Computed values

Calculations on the ZnCl2(010)/TiO2(110) [P4_2/mnm] interface with r2SCAN+rVV10 with HSE06 band edges yield a valence offset (film less substrate) of -0.0392 eV and a conduction offset (film less substrate) of 2.15 eV.
Calculations on the CuScO2(10-10)/CuRhO2(01-12) interface with r2SCAN+rVV10 with HSE06 band edges yield a valence offset (film less substrate) of 0.382 eV and a conduction offset (film less substrate) of 1.74 eV.
With r2SCAN+rVV10 with HSE06 band edges, we obtain for the ZnO(11-20)/t-HfO2(100) interface, coincidence cell 2 a valence offset (film less substrate) of 1.00 eV and a conduction offset (film less substrate) of -2.78 eV. Measurements on the interface of HfO2 with ZnO find a conduction band offset of 2.29 eV (HfO2's edge is the higher).
Calculations on the BaTe2(101)/Cu2CdSiS4(110) interface with r2SCAN+rVV10 with HSE06 band edges yield a valence offset (film less substrate) of 0.656 eV and a conduction offset (film less substrate) of -0.621 eV.
Calculations on the CaGe2O5(010)/P(010) interface with r2SCAN+rVV10 with HSE06 band edges yield a valence offset (film less substrate) of -4.20 eV and a conduction offset (film less substrate) of 0.0778 eV.
Calculations on F-43m BP(100) on Fm-3m LiF(100) with r2SCAN+rVV10 with HSE06 band edges yield a valence offset (film less substrate) of 3.83 eV and a conduction offset (film less substrate) of -6.06 eV.
With r2SCAN+rVV10 with HSE06 band edges, we obtain for the AlGa3N4(010) [wurtzite (11-20)]/rhombohedral Ga2O3(01-12) interface a valence offset (film less substrate) of 1.19 eV and a conduction offset (film less substrate) of 0.293 eV.
With r2SCAN+rVV10 with HSE06 band edges, we obtain for the BiF3(101)/Sb2Te2Se(0001) interface, coincidence cell 2 a valence offset (film less substrate) of -4.17 eV and a conduction offset (film less substrate) of 1.39 eV.
Calculations on the Er2O2Se(0001)/ZnO(0001)A interface with r2SCAN+rVV10 with HSE06 band edges (remark: 4f levels left out) yield a valence offset (film less substrate) of 1.51 eV and a conduction offset (film less substrate) of 1.97 eV.
Calculations on the LiH(100)/CaHCl(001) interface, coincidence cell 2 with r2SCAN+rVV10 with HSE06 band edges yield a valence offset (film less substrate) of 2.31 eV and a conduction offset (film less substrate) of 1.35 eV.
With r2SCAN+rVV10 with HSE06 band edges, we obtain for the Cu3PSe4(010)/CdF2(111) interface a valence offset (film less substrate) of 4.37 eV and a conduction offset (film less substrate) of 0.220 eV.
Calculations on the CaAl4O7(100)/BaAl2O4(0001) interface with r2SCAN+rVV10 with HSE06 band edges yield a valence offset (film less substrate) of 0.437 eV and a conduction offset (film less substrate) of 0.683 eV.
Calculations on the ScAlN2(010) [wurtzite (10-10)]/InGaP2(100) [zincblende (110)] interface, coincidence cell 2 with r2SCAN+rVV10 with HSE06 band edges yield a valence offset (film less substrate) of -1.87 eV and a conduction offset (film less substrate) of 0.556 eV.
With r2SCAN+rVV10 with HSE06 band edges, we obtain for the SrMg2Sb2(10-11)/SnO2(101) interface, coincidence cell 2 a valence offset (film less substrate) of 3.00 eV and a conduction offset (film less substrate) of 1.44 eV.
Calculations on the BiGaO3(010)/WS2(0001) interface with r2SCAN+rVV10 with HSE06 band edges yield a valence offset (film less substrate) of 0.0350 eV and a conduction offset (film less substrate) of 1.47 eV.
With r2SCAN+rVV10 with HSE06 band edges, we obtain for P42/nmc Zn3P2(101) on Fm-3m Li2S(111) a valence offset (film less substrate) of 2.49 eV and a conduction offset (film less substrate) of -0.663 eV.